HSE gives Ru_Nb in Cr3Si-type PtNb3 (1 in 24) an average DOS within approximately ±0.4 eV of the Fermi level of 0.791 states/eV per atom.

GGA-PBEsol predicts that monoclinic Rb2H2Te [C2/c] has a V/N of 29.8 Å3/atom.